Relaxed structures from a DFT study of these cases:
- (1-ethyl-1,4-cyclohexadiene)(ethylbenzene)ruthenium adsorbed on TiN(111), with a full layer of O in the places of the next N, and H on one O in three
- the reaction Ru(PhEt)(Et-chd) → Ru(PhEt)* + Et-chd (with further changes of bonds; Ru(PhEt)(Et-chd) = (1-ethyl-1,4-cyclohexadiene)(ethylbenzene)ruthenium) on TiN(111), with a full layer of O in the places of the next N, and H on one O in three
- the reaction O-H* + Ru(PhEt)(Et-chd) → O-Ru(Et-chd)(PhEt·H)* (Ru(PhEt)(Et-chd) = (1-ethyl-1,4-cyclohexadiene)(ethylbenzene)ruthenium) on TiN(111), with a full layer of O in the places of the next N, and H on one O in three
- the reaction O-H* + Ru(PhEt)(Et-chd) → O-Ru(PhEt)(Et-chd·H)* (Ru(PhEt)(Et-chd) = (1-ethyl-1,4-cyclohexadiene)(ethylbenzene)ruthenium) on TiN(111), with a full layer of O in the places of the next N, and H on one O in three
- the reaction Ru(PhEt)(Et-chd) → C16H21Ru* + H* (by C-H scission; Ru(PhEt)(Et-chd) = (1-ethyl-1,4-cyclohexadiene)(ethylbenzene)ruthenium) on TiN(111), with a full layer of O in the places of the next N, and H on one O in three

They can include metastable forms and reference structures, such as a clean host or a free molecule. Learned potentials proposed many of the starting structures, and made any amorphous part.

A slab (C16H26N36O24RuTi48), relaxed in r2SCAN+rVV10 with the first 48 atoms held:
151
Lattice="10.3475 0 0 -5.1737 8.9612 0 0 0 32.5" pbc="T T F"
O 1.725 0 6
O 6.898 0 6
O -0.862 1.494 6
O 4.312 1.494 6
O 1.725 2.987 6
O 6.898 2.987 6
O -0.862 4.481 6
O 4.312 4.481 6
O -3.449 5.974 6
O 1.725 5.974 6
O -0.862 7.468 6
O 4.312 7.468 6
Ti 3.449 0 6.95
Ti 8.623 0 6.95
Ti 0.862 1.494 6.95
Ti 6.036 1.494 6.95
Ti -1.725 2.987 6.95
Ti 3.449 2.987 6.95
Ti 0.862 4.481 6.95
Ti 6.036 4.481 6.95
Ti -1.725 5.974 6.95
Ti 3.449 5.974 6.95
Ti -4.312 7.468 6.95
Ti 0.862 7.468 6.95
N 0 0 8.169
N 5.174 0 8.169
N 2.587 1.494 8.169
N 7.761 1.494 8.169
N 0 2.987 8.169
N 5.174 2.987 8.169
N -2.587 4.481 8.169
N 2.587 4.481 8.169
N 0 5.974 8.169
N 5.174 5.974 8.169
N -2.587 7.468 8.169
N 2.587 7.468 8.169
Ti 1.725 0 9.389
Ti 6.898 0 9.389
Ti -0.862 1.494 9.389
Ti 4.312 1.494 9.389
Ti 1.725 2.987 9.389
Ti 6.898 2.987 9.389
Ti -0.862 4.481 9.389
Ti 4.312 4.481 9.389
Ti -3.449 5.974 9.389
Ti 1.725 5.974 9.389
Ti -0.862 7.468 9.389
Ti 4.312 7.468 9.389
N 0.862 1.495 10.61
N 6.033 1.497 10.615
N -1.72 2.988 10.614
N 3.456 2.986 10.614
N 0.86 4.475 10.612
N 6.036 4.479 10.612
N -1.726 5.975 10.61
N 3.446 5.979 10.612
N -4.308 7.467 10.61
N 0.862 7.467 10.612
N -1.725 8.957 10.61
N 3.445 8.959 10.614
Ti 5.176 0 11.836
Ti 2.589 1.49 11.833
Ti 7.756 1.499 11.841
Ti 0.005 2.979 11.846
Ti -2.584 4.475 11.837
Ti 2.588 4.478 11.832
Ti -0.003 5.966 11.833
Ti 5.164 5.973 11.826
Ti -2.586 7.469 11.847
Ti 2.577 7.47 11.844
Ti 5.173 8.955 11.83
Ti 5.184 3 11.851
N -0.863 1.511 13.065
N 4.311 1.489 13.072
N 1.711 2.989 13.06
N 6.883 2.984 13.072
N -0.86 4.476 13.074
N 4.314 4.466 13.065
N -3.447 5.978 13.053
N 1.736 5.985 13.065
N -0.871 7.468 13.059
N 4.305 7.467 13.065
N -3.441 8.948 13.055
N 1.732 8.95 13.068
Ti 8.661 0.074 14.242
Ti 0.904 1.424 14.224
Ti 3.365 2.974 14.245
Ti 6.071 4.542 14.234
Ti 0.905 4.553 14.243
Ti 3.504 5.906 14.248
Ti 0.783 7.469 14.247
Ti 3.449 0.006 14.287
Ti 6.068 1.417 14.253
Ti 8.537 3.006 14.253
Ti -1.702 5.967 14.274
Ti 6.015 7.469 14.256
O 2.582 1.488 15.264
O 7.76 1.498 15.275
O 2.592 4.479 15.264
O 7.728 4.533 15.309
O 0.007 5.969 15.264
O 5.183 5.984 15.278
O -0.003 8.955 15.277
O 5.166 8.96 15.252
O 0.019 2.965 15.364
O 5.166 2.977 15.377
O -2.589 7.428 15.372
O 2.587 7.465 15.366
H 0.078 2.941 16.326
H 5.13 2.955 16.341
H 2.603 7.468 16.33
H -3.836 8.838 16.816
H -0.961 4.401 16.876
H 5.125 4.793 17.247
H -1.348 8.68 17.191
H 7.481 3.212 17.446
Ru -2.779 6.599 17.356
H 9.672 0.942 17.647
H 4.203 7.424 17.597
C -3.451 8.661 17.811
C -1.136 4.434 17.946
C -2.037 8.604 18.028
H 2.726 8.289 18.134
H -0.189 6.412 18.155
H 5.465 2.491 18.329
C 7.819 3.845 18.269
C 5.362 4.686 18.313
H -0.338 3.86 18.448
C -1.104 5.87 18.396
C 3.763 8.04 18.387
C 6.828 4.97 18.538
C 9.75 0.359 18.573
H 3.85 3.15 18.598
C 4.911 3.307 18.805
H 4.775 5.456 18.816
C 0.853 0.112 18.875
H 7.867 3.205 19.161
H 3.745 7.446 19.303
C -1.535 8.943 19.313
H 9.309 0.961 19.373
C -3.099 5.994 19.409
H 4.712 0.008 19.47
C -1.645 5.95 19.813
H 5.062 3.198 19.882
H 6.523 6.601 19.943
C 1.388 0.389 20.107
C 2.786 0.322 20.327
H -1.347 6.845 20.347
H -1.377 5.078 20.432
H 0.742 0.735 20.908
H 3.181 0.593 21.3

A slab (C8H14N36O24RuTi48), relaxed in r2SCAN+rVV10 with the first 48 atoms held:
131
Lattice="10.3475 0 0 -5.1737 8.9612 0 0 0 32.5" pbc="T T F"
O 1.725 0 6
O 6.898 0 6
O -0.862 1.494 6
O 4.311 1.494 6
O 1.725 2.987 6
O 6.898 2.987 6
O -0.862 4.481 6
O 4.311 4.481 6
O -3.449 5.974 6
O 1.725 5.974 6
O -0.862 7.468 6
O 4.312 7.468 6
Ti 3.449 0 6.95
Ti 8.623 0 6.95
Ti 0.862 1.494 6.95
Ti 6.036 1.494 6.95
Ti -1.725 2.987 6.95
Ti 3.449 2.987 6.95
Ti 0.862 4.481 6.95
Ti 6.036 4.481 6.95
Ti -1.725 5.974 6.95
Ti 3.449 5.974 6.95
Ti -4.311 7.468 6.95
Ti 0.862 7.468 6.95
N 0 0 8.17
N 5.174 0 8.17
N 2.587 1.494 8.17
N 7.761 1.494 8.17
N 0 2.987 8.17
N 5.174 2.987 8.17
N -2.587 4.481 8.17
N 2.587 4.481 8.17
N 0 5.974 8.17
N 5.174 5.974 8.17
N -2.587 7.468 8.17
N 2.587 7.468 8.17
Ti 1.725 0 9.389
Ti 6.898 0 9.389
Ti -0.862 1.494 9.389
Ti 4.311 1.494 9.389
Ti 1.725 2.987 9.389
Ti 6.898 2.987 9.389
Ti -0.862 4.481 9.389
Ti 4.311 4.481 9.389
Ti -3.449 5.974 9.389
Ti 1.725 5.974 9.389
Ti -0.862 7.468 9.389
Ti 4.312 7.468 9.389
N 3.451 0.002 10.613
N 0.861 1.499 10.616
N 6.036 1.492 10.611
N 3.449 2.984 10.608
N 8.619 2.986 10.613
N 0.851 4.475 10.615
N 6.037 4.478 10.608
N -1.729 5.978 10.615
N 3.45 5.972 10.61
N -4.302 7.475 10.615
N 0.865 7.465 10.612
N 3.449 8.956 10.611
Ti 10.34 0.006 11.844
Ti 2.582 1.491 11.84
Ti 7.768 1.487 11.834
Ti 5.171 2.988 11.846
Ti -2.584 4.482 11.837
Ti 2.569 4.475 11.812
Ti -0.005 5.983 11.846
Ti 5.184 5.986 11.811
Ti 2.592 7.458 11.843
Ti 0.001 8.95 11.834
Ti -0.023 2.98 11.854
Ti -2.569 7.483 11.856
N 4.313 4.474 13.044
N -0.85 1.505 13.074
N 4.304 1.502 13.055
N 1.726 2.984 13.075
N 6.892 2.997 13.052
N -0.859 4.461 13.074
N 1.728 5.98 13.056
N 6.897 5.97 13.072
N -0.881 7.464 13.076
N 4.302 7.464 13.055
N -3.435 8.947 13.077
N 1.724 8.959 13.06
Ti 8.667 0.056 14.221
Ti 6.027 1.507 14.228
Ti 8.542 2.967 14.249
Ti 0.904 4.544 14.241
Ti 3.493 5.893 14.22
Ti 0.787 7.458 14.224
Ti 5.955 7.462 14.239
Ti 3.506 0.06 14.257
Ti 0.908 1.416 14.257
Ti 3.43 2.979 14.322
Ti 6.048 4.492 14.314
Ti -1.682 5.896 14.252
O 5.145 3.035 15.212
O 2.592 1.5 15.283
O 2.583 4.478 15.262
O 7.747 4.478 15.278
O 0.006 5.97 15.277
O 5.173 5.973 15.261
O 2.604 7.431 15.311
O 5.17 8.951 15.277
O 5.26 0.014 15.369
O 7.713 1.422 15.363
O -0.006 2.984 15.389
O -2.586 7.465 15.386
H -2.616 7.455 16.347
H 2.594 7.455 16.279
H -0.002 3.014 16.35
H 5.808 2.051 16.845
Ru 6.526 0.685 17.046
H 8.131 3.588 17.499
H 3.73 7.587 18.018
H 1.452 6.548 18.079
H 9.111 1.094 18.252
C 1.595 7.595 18.324
C 2.852 8.172 18.275
C 8.15 0.635 18.446
H -0.542 8.014 18.519
C -2.012 3.626 18.572
C 0.456 8.43 18.585
H -1.012 3.228 18.765
H -2.001 4.676 18.869
C 5.797 0.807 19.024
C 7.087 1.43 18.958
H 6.305 3.375 19.225
H 4.931 1.394 19.304
C 7.266 2.871 19.352
H 7.495 2.903 20.425

A slab (C16H26N36O24RuTi48), relaxed in r2SCAN+rVV10 with the first 48 atoms held:
151
Lattice="10.3475 0 0 -5.1737 8.9612 0 0 0 32.5" pbc="T T F"
O 1.725 0 6
O 6.898 0 6
O -0.862 1.494 6
O 4.311 1.494 6
O 1.725 2.987 6
O 6.898 2.987 6
O -0.862 4.481 6
O 4.311 4.481 6
O -3.449 5.974 6
O 1.725 5.974 6
O -0.862 7.468 6
O 4.312 7.468 6
Ti 3.449 0 6.95
Ti 8.623 0 6.95
Ti 0.862 1.494 6.95
Ti 6.036 1.494 6.95
Ti -1.725 2.987 6.95
Ti 3.449 2.987 6.95
Ti 0.862 4.481 6.95
Ti 6.036 4.481 6.95
Ti -1.725 5.974 6.95
Ti 3.449 5.974 6.95
Ti -4.311 7.468 6.95
Ti 0.862 7.468 6.95
N 0 0 8.17
N 5.174 0 8.17
N 2.587 1.494 8.17
N 7.761 1.494 8.17
N 0 2.987 8.17
N 5.174 2.987 8.17
N -2.587 4.481 8.17
N 2.587 4.481 8.17
N 0 5.974 8.17
N 5.174 5.974 8.17
N -2.587 7.468 8.17
N 2.587 7.468 8.17
Ti 1.725 0 9.389
Ti 6.898 0 9.389
Ti -0.862 1.494 9.389
Ti 4.311 1.494 9.389
Ti 1.725 2.987 9.389
Ti 6.898 2.987 9.389
Ti -0.862 4.481 9.389
Ti 4.311 4.481 9.389
Ti -3.449 5.974 9.389
Ti 1.725 5.974 9.389
Ti -0.862 7.468 9.389
Ti 4.312 7.468 9.389
N 3.448 0 10.612
N 0.86 1.498 10.612
N 6.036 1.492 10.611
N -1.725 2.987 10.611
N 3.449 2.989 10.612
N 0.859 4.479 10.611
N 6.032 4.481 10.612
N -1.729 5.98 10.612
N 3.45 5.973 10.609
N -4.308 7.47 10.612
N 0.863 7.466 10.611
N 3.451 8.958 10.61
Ti 0.004 0.005 11.844
Ti 2.581 1.493 11.832
Ti 7.764 1.495 11.822
Ti -0.01 2.991 11.838
Ti 5.176 2.981 11.83
Ti -2.585 4.485 11.827
Ti 2.578 4.483 11.829
Ti -0.011 5.974 11.843
Ti 5.174 5.985 11.833
Ti -2.586 7.48 11.842
Ti 2.589 7.464 11.842
Ti -0.006 8.958 11.825
N 6.891 0.009 13.06
N -0.859 1.496 13.068
N 4.316 1.501 13.058
N 1.723 2.982 13.068
N 6.885 2.988 13.055
N -0.859 4.458 13.062
N 4.304 4.491 13.064
N -3.448 5.972 13.069
N 1.734 5.98 13.052
N -0.868 7.469 13.072
N 4.303 7.459 13.053
N -3.432 8.944 13.07
Ti 3.487 0.056 14.25
Ti 0.912 1.423 14.246
Ti 8.555 2.99 14.233
Ti 0.904 4.539 14.233
Ti -1.694 5.895 14.239
Ti 5.96 7.459 14.245
Ti 3.488 8.942 14.242
Ti 6.032 1.491 14.28
Ti 3.441 2.995 14.293
Ti 6.029 4.49 14.298
Ti 3.441 5.99 14.301
Ti 0.853 7.432 14.254
O 5.162 2.998 15.233
O -0.01 5.966 15.246
O 0.007 0.002 15.267
O 2.594 1.501 15.27
O 7.776 1.471 15.29
O 2.587 4.479 15.26
O 7.748 4.473 15.267
O 5.172 5.97 15.274
O 2.551 7.523 15.317
O 0.014 8.939 15.342
O 0.007 2.987 15.378
O -2.589 7.456 15.384
H 0.044 3.021 16.34
H -2.608 7.422 16.347
Ru 6.739 0.404 16.805
H 6.018 1.728 17.131
H 4.017 4.763 17.172
H 1.582 5.319 17.244
H 5.387 3.812 17.44
H -0.393 6.862 17.409
H 9.356 0.067 17.522
H 3.324 2.354 17.47
H 7.211 5.263 17.56
C 4.48 4.157 17.975
H 5.285 6.758 17.977
C 8.416 0.089 18.066
H 0.222 4.583 18.095
C 0.97 5.38 18.144
H 3.049 6.911 18.095
H 8.291 2.25 18.196
C 3.618 2.999 18.292
C 0.269 6.723 18.268
C 7.818 1.302 18.433
H -2.601 6.75 18.362
C 1.176 7.927 18.404
C -3.197 5.842 18.485
C 2.671 7.772 18.644
C 5.801 0.211 18.741
H 4.721 0.323 18.782
C 5.703 6.212 18.833
H 1.606 5.176 19.009
C 4.845 5.027 19.12
H -0.372 6.703 19.157
H -2.732 5.262 19.286
C 6.677 1.242 19.423
H 6.163 2.202 19.492
C 3.205 2.752 19.568
H 5.694 6.888 19.693
H 2.923 7.616 19.707
H 2.569 1.898 19.775
H 6.987 0.948 20.437
C 4.396 4.724 20.379
C 3.587 3.601 20.627
H 4.666 5.375 21.205
H 3.25 3.393 21.635

A slab (C16H26N36O24RuTi48, net moment 1 μB), relaxed in r2SCAN+rVV10 with the first 48 atoms held:
151
Lattice="10.3475 0 0 -5.1737 8.9612 0 0 0 32.5" pbc="T T F"
O 1.725 0 6
O 6.898 0 6
O -0.862 1.494 6
O 4.311 1.494 6
O 1.725 2.987 6
O 6.898 2.987 6
O -0.862 4.481 6
O 4.311 4.481 6
O -3.449 5.974 6
O 1.725 5.974 6
O -0.862 7.468 6
O 4.312 7.468 6
Ti 3.449 0 6.95
Ti 8.623 0 6.95
Ti 0.862 1.494 6.95
Ti 6.036 1.494 6.95
Ti -1.725 2.987 6.95
Ti 3.449 2.987 6.95
Ti 0.862 4.481 6.95
Ti 6.036 4.481 6.95
Ti -1.725 5.974 6.95
Ti 3.449 5.974 6.95
Ti -4.311 7.468 6.95
Ti 0.862 7.468 6.95
N 0 0 8.17
N 5.174 0 8.17
N 2.587 1.494 8.17
N 7.761 1.494 8.17
N 0 2.987 8.17
N 5.174 2.987 8.17
N -2.587 4.481 8.17
N 2.587 4.481 8.17
N 0 5.974 8.17
N 5.174 5.974 8.17
N -2.587 7.468 8.17
N 2.587 7.468 8.17
Ti 1.725 0 9.389
Ti 6.898 0 9.389
Ti -0.862 1.494 9.389
Ti 4.311 1.494 9.389
Ti 1.725 2.987 9.389
Ti 6.898 2.987 9.389
Ti -0.862 4.481 9.389
Ti 4.311 4.481 9.389
Ti -3.449 5.974 9.389
Ti 1.725 5.974 9.389
Ti -0.862 7.468 9.389
Ti 4.312 7.468 9.389
N 3.449 0.001 10.613
N 0.859 1.498 10.61
N 6.036 1.492 10.612
N -1.725 2.987 10.611
N 3.449 2.988 10.612
N 0.859 4.479 10.612
N 6.032 4.481 10.611
N -1.729 5.98 10.61
N 3.449 5.974 10.61
N -4.308 7.469 10.612
N 0.863 7.466 10.611
N 3.451 8.958 10.61
Ti 0.005 0.005 11.842
Ti 2.577 1.494 11.83
Ti 7.765 1.495 11.822
Ti -0.01 2.99 11.839
Ti 5.176 2.981 11.828
Ti -2.585 4.485 11.825
Ti 2.579 4.484 11.828
Ti -0.013 5.975 11.843
Ti 5.174 5.985 11.833
Ti -2.586 7.48 11.841
Ti 2.589 7.465 11.842
Ti -0.006 8.958 11.826
N 6.889 0.011 13.062
N -0.859 1.495 13.067
N 4.316 1.502 13.06
N 1.724 2.983 13.068
N 6.884 2.986 13.056
N -0.86 4.458 13.06
N 4.304 4.491 13.065
N -3.448 5.971 13.069
N 1.735 5.98 13.051
N -0.868 7.469 13.072
N 4.302 7.458 13.053
N -3.433 8.945 13.069
Ti 3.484 0.055 14.249
Ti 0.911 1.424 14.246
Ti 8.558 2.991 14.232
Ti 0.902 4.54 14.231
Ti -1.695 5.896 14.24
Ti 5.961 7.461 14.245
Ti 3.488 8.942 14.241
Ti 6.034 1.488 14.292
Ti 3.44 2.996 14.298
Ti 6.028 4.49 14.301
Ti 3.441 5.992 14.305
Ti 0.853 7.43 14.254
O 5.161 2.998 15.23
O -0.011 5.966 15.244
O 0.006 0.002 15.264
O 2.593 1.501 15.266
O 7.78 1.475 15.29
O 2.586 4.48 15.255
O 7.747 4.474 15.264
O 5.173 5.972 15.267
O 2.553 7.52 15.312
O 0.006 8.937 15.34
O 0.007 2.989 15.378
O -2.59 7.455 15.383
H 0.049 3.028 16.34
H -2.612 7.417 16.347
Ru 6.729 0.413 16.798
H 6.004 1.734 17.122
H 4.051 4.798 17.217
H 1.597 5.335 17.249
H -0.399 6.863 17.413
H 9.346 0.096 17.533
H 3.341 2.383 17.507
H 5.426 3.835 17.511
H 7.183 5.344 17.567
C 4.507 4.188 18.015
C 8.402 0.114 18.071
H 0.237 4.588 18.091
C 0.98 5.391 18.145
H 5.261 6.823 18.074
H 3.046 6.933 18.102
H 8.262 2.274 18.197
C 3.632 3.028 18.33
C 0.268 6.728 18.269
C 7.795 1.323 18.434
H -2.62 6.823 18.382
C 1.165 7.94 18.404
C -3.205 5.906 18.503
C 2.66 7.794 18.646
C 5.782 0.221 18.736
H 4.702 0.331 18.769
C 5.704 6.253 18.901
H 1.613 5.187 19.011
C 4.853 5.056 19.178
H -0.371 6.704 19.159
H -2.71 5.315 19.278
C 6.65 1.258 19.419
H 6.129 2.214 19.486
C 3.207 2.779 19.601
H 2.909 7.641 19.71
H 2.565 1.926 19.798
H 5.713 6.907 19.779
H 6.959 0.965 20.433
C 4.391 4.751 20.429
C 3.578 3.622 20.672
H 4.653 5.401 21.26
H 3.231 3.412 21.676

A slab (C16H26N36O24RuTi48, net moment 1 μB), relaxed in r2SCAN+rVV10 with the first 48 atoms held:
151
Lattice="10.3475 0 0 -5.1737 8.9612 0 0 0 32.5" pbc="T T F"
O 1.725 0 6
O 6.898 0 6
O -0.862 1.494 6
O 4.312 1.494 6
O 1.725 2.987 6
O 6.898 2.987 6
O -0.862 4.481 6
O 4.312 4.481 6
O -3.449 5.974 6
O 1.725 5.974 6
O -0.862 7.468 6
O 4.312 7.468 6
Ti 3.449 0 6.95
Ti 8.623 0 6.95
Ti 0.862 1.494 6.95
Ti 6.036 1.494 6.95
Ti -1.725 2.987 6.95
Ti 3.449 2.987 6.95
Ti 0.862 4.481 6.95
Ti 6.036 4.481 6.95
Ti -1.725 5.974 6.95
Ti 3.449 5.974 6.95
Ti -4.312 7.468 6.95
Ti 0.862 7.468 6.95
N 0 0 8.169
N 5.174 0 8.169
N 2.587 1.494 8.169
N 7.761 1.494 8.169
N 0 2.987 8.169
N 5.174 2.987 8.169
N -2.587 4.481 8.169
N 2.587 4.481 8.169
N 0 5.974 8.169
N 5.174 5.974 8.169
N -2.587 7.468 8.169
N 2.587 7.468 8.169
Ti 1.725 0 9.389
Ti 6.898 0 9.389
Ti -0.862 1.494 9.389
Ti 4.312 1.494 9.389
Ti 1.725 2.987 9.389
Ti 6.898 2.987 9.389
Ti -0.862 4.481 9.389
Ti 4.312 4.481 9.389
Ti -3.449 5.974 9.389
Ti 1.725 5.974 9.389
Ti -0.862 7.468 9.389
Ti 4.312 7.468 9.389
N 3.449 0.001 10.612
N 0.86 1.498 10.611
N 6.035 1.492 10.61
N -1.725 2.988 10.611
N 3.449 2.989 10.613
N 0.859 4.479 10.61
N 6.031 4.481 10.612
N -1.729 5.981 10.61
N 3.45 5.973 10.609
N -4.308 7.47 10.612
N 0.864 7.466 10.611
N 3.451 8.958 10.611
Ti 0.006 0.007 11.842
Ti 2.58 1.493 11.832
Ti 7.763 1.496 11.82
Ti -0.01 2.991 11.836
Ti 5.175 2.981 11.83
Ti -2.585 4.487 11.823
Ti 2.578 4.484 11.831
Ti -0.011 5.973 11.839
Ti 5.174 5.985 11.833
Ti -2.586 7.48 11.839
Ti 2.589 7.464 11.84
Ti -0.005 8.96 11.823
N 6.889 0.011 13.06
N -0.859 1.498 13.066
N 4.317 1.502 13.062
N 1.725 2.982 13.069
N 6.883 2.987 13.056
N -0.859 4.458 13.058
N 4.303 4.491 13.067
N 1.736 5.979 13.051
N 6.898 5.971 13.068
N -0.868 7.469 13.068
N 4.302 7.459 13.053
N -3.432 8.945 13.069
Ti 3.486 0.054 14.25
Ti 0.913 1.425 14.245
Ti 8.556 2.994 14.23
Ti 0.905 4.538 14.235
Ti -1.697 5.896 14.235
Ti 0.852 7.429 14.248
Ti 5.96 7.463 14.245
Ti 3.488 8.945 14.237
Ti 6.032 1.486 14.295
Ti 3.441 2.997 14.301
Ti 6.027 4.49 14.301
Ti 3.44 5.988 14.308
O 5.165 2.994 15.233
O -0.016 5.964 15.232
O 0.006 0.005 15.262
O 2.593 1.499 15.267
O 7.773 1.485 15.293
O 2.582 4.483 15.266
O 7.748 4.475 15.262
O 5.173 5.974 15.268
O 2.555 7.525 15.309
O 0.016 8.926 15.336
O 0.004 2.987 15.38
O -2.588 7.455 15.385
H 0.03 3.007 16.342
H -2.597 7.418 16.348
Ru 6.776 0.371 16.789
H 5.968 1.628 17.179
H 4.209 4.854 17.267
H 1.284 5.938 17.29
H 3.359 2.47 17.45
H 9.427 0.273 17.471
H 5.522 3.798 17.518
H -2.987 5.208 17.625
H -0.276 6.64 17.663
C 8.495 0.173 18.019
C 4.626 4.182 18.038
H 3.349 6.979 17.978
C 0.728 6.479 18.059
H 5.54 6.778 18.248
H 8.133 2.3 18.257
C 3.683 3.061 18.3
C 1.395 7.79 18.328
C 7.771 1.294 18.45
H -2.334 6.582 18.535
C -2.986 5.705 18.598
C 2.898 7.786 18.559
C 0.705 8.939 18.735
H -0.381 8.941 18.769
C 5.951 6.124 19.029
H 0.199 4.666 19.131
C 5.022 4.971 19.242
H -2.538 5.026 19.328
C 0.671 5.631 19.333
C 6.657 1.067 19.449
H 6.047 1.963 19.57
C 3.246 2.774 19.559
H 3.173 7.628 19.614
H 2.558 1.949 19.715
H 1.672 5.429 19.718
H 6.01 6.716 19.947
H 0.096 6.133 20.115
H 7.017 0.76 20.442
C 4.548 4.628 20.478
C 3.67 3.539 20.669
H 4.85 5.218 21.339
H 3.313 3.3 21.663

A slab (C16H26N36O24RuTi48), relaxed in r2SCAN+rVV10 with the first 48 atoms held:
151
Lattice="10.3475 0 0 -5.1737 8.9612 0 0 0 32.5" pbc="T T F"
O 1.725 0 6
O 6.898 0 6
O -0.862 1.494 6
O 4.312 1.494 6
O 1.725 2.987 6
O 6.898 2.987 6
O -0.862 4.481 6
O 4.312 4.481 6
O -3.449 5.974 6
O 1.725 5.974 6
O -0.862 7.468 6
O 4.312 7.468 6
Ti 3.449 0 6.95
Ti 8.623 0 6.95
Ti 0.862 1.494 6.95
Ti 6.036 1.494 6.95
Ti -1.725 2.987 6.95
Ti 3.449 2.987 6.95
Ti 0.862 4.481 6.95
Ti 6.036 4.481 6.95
Ti -1.725 5.974 6.95
Ti 3.449 5.974 6.95
Ti -4.312 7.468 6.95
Ti 0.862 7.468 6.95
N 0 0 8.17
N 5.174 0 8.17
N 2.587 1.494 8.17
N 7.761 1.494 8.17
N 0 2.987 8.17
N 5.174 2.987 8.17
N -2.587 4.481 8.17
N 2.587 4.481 8.17
N 0 5.974 8.17
N 5.174 5.974 8.17
N -2.587 7.468 8.17
N 2.587 7.468 8.17
Ti 1.725 0 9.389
Ti 6.898 0 9.389
Ti -0.862 1.494 9.389
Ti 4.312 1.494 9.389
Ti 1.725 2.987 9.389
Ti 6.898 2.987 9.389
Ti -0.862 4.481 9.389
Ti 4.312 4.481 9.389
Ti -3.449 5.974 9.389
Ti 1.725 5.974 9.389
Ti -0.862 7.468 9.389
Ti 4.312 7.468 9.389
N 0.86 1.497 10.613
N 6.034 1.496 10.613
N -1.72 2.986 10.612
N 3.453 2.986 10.612
N 0.859 4.477 10.612
N 6.033 4.476 10.611
N -1.726 5.978 10.612
N 3.446 5.978 10.612
N -4.307 7.468 10.611
N 0.866 7.468 10.612
N -1.726 8.958 10.612
N 3.448 8.957 10.612
Ti 2.586 1.493 11.836
Ti 7.76 1.492 11.834
Ti 0.001 2.986 11.849
Ti 5.173 2.987 11.847
Ti 2.586 4.478 11.833
Ti 7.761 4.477 11.829
Ti -0.001 5.976 11.836
Ti 5.173 5.975 11.83
Ti -2.587 7.468 11.849
Ti -5.172 8.959 11.836
Ti 0 8.958 11.836
Ti 2.585 7.468 11.85
N -0.857 1.503 13.068
N 4.316 1.502 13.069
N 1.711 2.987 13.068
N 6.885 2.983 13.063
N -0.857 4.47 13.066
N 4.315 4.466 13.063
N -3.444 5.984 13.062
N 1.728 5.984 13.067
N -0.874 7.466 13.067
N 4.301 7.468 13.067
N -3.446 8.949 13.066
N 1.73 8.949 13.07
Ti 3.479 0.054 14.242
Ti 0.9 1.425 14.248
Ti 8.541 2.986 14.249
Ti 6.075 4.543 14.236
Ti -1.691 5.913 14.247
Ti 3.486 5.905 14.239
Ti 8.662 0.066 14.253
Ti 6.075 1.423 14.25
Ti 3.366 2.984 14.255
Ti 0.902 4.549 14.252
Ti 0.781 7.465 14.257
Ti 5.962 7.468 14.258
O 0.001 -0.001 15.275
O 5.174 0 15.27
O 2.586 1.491 15.265
O 7.761 1.493 15.267
O 2.588 4.481 15.267
O 7.756 4.473 15.251
O -0.003 5.971 15.271
O 5.175 5.966 15.252
O -0.004 2.989 15.386
O 5.173 2.992 15.387
O -2.596 7.459 15.398
O 2.591 7.465 15.383
H -0.017 3.013 16.349
H 5.188 3.039 16.35
H 2.645 7.44 16.347
H -2.608 7.425 16.376
H 3.876 0.218 17.068
H -1.63 5.687 17.204
H 6.25 5.379 17.31
H 4.231 6.277 17.399
H 1.436 0.597 17.485
H 6.227 1.426 17.659
H 0.69 7.946 17.934
H 4.775 7.862 17.929
C 3.487 0.21 18.078
C 6.78 5.122 18.228
C -2.14 5.625 18.158
C 4.215 6.975 18.238
C 2.108 0.409 18.315
H 7.672 0.692 18.328
H 6.688 4.027 18.376
H 3.176 7.263 18.433
C 6.623 0.913 18.537
C 0.654 8.598 18.814
C -0.787 8.885 19.13
H -0.298 5.662 19.315
Ru -2.48 7.43 19.318
H 6.578 1.598 19.387
C -1.38 5.576 19.352
C 6.269 5.953 19.391
C 4.816 6.34 19.486
H 1.101 8.046 19.646
C 1.641 0.412 19.658
H 4.239 5.433 19.725
H 0.587 0.551 19.867
H 4.691 7.011 20.344
H 8.074 3.92 20.519
C -1.269 8.895 20.474
C -2.065 5.003 20.573
C -3.292 5.888 20.572
C 2.545 0.22 20.726
H -0.586 8.708 21.294
H -1.467 5.181 21.469
H 6.626 6.216 21.515
H 2.172 0.208 21.744
